PET-OMat-S+D3(BJ) (machine-learned potential) predicts that trigonal Sn₂TeSe₆ (P3̄1m) has a bulk elastic modulus of 33 GPa.
PBEsol gives NaAgNb6O16 (C2) a bulk elastic modulus of 116 GPa.
PET-MAD-S 1.6 (machine-learned potential) gives orthorhombic W₃Ge₄Si₂ (C222) a bulk elastic modulus of 187 GPa.
PBEsol gives tetragonal NaCd₂InSe₄ (I4̄2m) a bulk elastic modulus of 41 GPa.
PET-OMat-S (machine-learned potential) predicts that LaPdGa (Imm2) has a bulk elastic modulus of 69 GPa.
PBEsol predicts that SrInAlTeSe3 (Aem2) has a bulk elastic modulus of 29 GPa.
HSE06 predicts that tetragonal ZnRuAs (P4/nmm) has a bulk elastic modulus of 146 GPa.
PBEsol predicts that orthorhombic In₂Ga₂N₃Sb (Amm2) has a bulk elastic modulus of 76 GPa.
MACE-MPA-0 (machine-learned potential) predicts that trigonal Hg₂Cd₄SeTe₅ (P3m1) has a bulk elastic modulus of 34 GPa.
PBEsol gives NaNbS3 (R-3) a bulk elastic modulus of 34 GPa.
PET-MAD-S 1.6 (machine-learned potential) predicts that tetragonal SrGa₆ (P4/mmm) has a bulk elastic modulus of 54 GPa.
PBEsol predicts that CaAg2Te2 (P-3m1) has a bulk elastic modulus of 50 GPa.